Calculated properties

| crystal | space group | system | theory | remark | isotropic ²⁷Al HFCC [MHz] | ²⁷Al anisotropic hyperfine constant b (A∥ = a + 2b) [MHz] |
|---|---|---|---|---|---|---|
| α-Al2O3 | R-3c, rhombohedral | zinc–magnesium defect pair (Zn_{Al}–Mg_{Al}), charge 0, spin 1, about C1 symmetry, nucleus: Al with 6 O at 1.83 to 2.01 Å, 1.84 Å from the atom with the most spin | DD-PBE0 on HSE06 geometries | the isotropic part lacks core polarization | -13.3 | 0.70 |
| AlN | - | vacancy–zirconium defect pair (Vac_{N}–Zr_{Al}), charge +1, spin 1/2, about Cs symmetry, nucleus: Al with 3 N at 1.86 to 1.90 Å, 2.91 Å from the atom with the most spin | PBEsol on HSE06 geometries | the isotropic part lacks core polarization | 109 | 13.6 |